{"formula": "decomposition of surface-bound N2O to surface-bound N2 and O on Ru(0001) with 7.9 coadsorbed CO per nm²", "case": "1.02 nm² of surface per periodic cell", "xc": "rev-vdW-DF2", "remark": "this method missed its lab check on clean surfaces' barriers", "activation barrier from the adsorbed reactant [eV]": 0.20, "reverse activation barrier from the separately adsorbed products [eV]": 3.03, "energy of the transition state relative to the gas-phase reactant [eV]": -0.68, "energy of the transition state less that on the clean surface, both relative to the gas [eV]": 0.52}
{"formula": "dehydrated amorphous SiO2 with 1.4 free OH groups per nm² and strained, exposed Si atoms", "case": "reaction O-H* + PH3 → O-PH2* + H2, cell footprint 1.45 nm²", "xc": "rev-vdW-DF2//r2SCAN+rVV10", "remark": "r2SCAN+rVV10 missed its lab check on barriers; one patch of a glass that a learned potential made; other bonds change too; the slab has a lower form", "activation barrier (from the adsorbed state) [eV]": 3.06, "transition-state energy (relative to the separated reactants) [eV]": 2.45}
{"formula": "BHF2* → BHF* + F* on Mo(111)", "xc": "rev-vdW-DF2", "remark": "this method missed its lab check", "activation barrier from the adsorbed reactant [eV]": 0.27, "energy of the transition state relative to the gas-phase reactant [eV]": -0.91}
{"formula": "gas-phase dissociative electron attachment e⁻ + InH2(hmds) → InH(hmds) + H⁻", "case": "hmds: bis(trimethylsilyl)amido", "xc": "B2GP-PLYP-D3(BJ)//ωB97X-D3(BJ)", "remark": "not checked against measurements", "thermochemical threshold energy at 0 K [eV]": 2.36}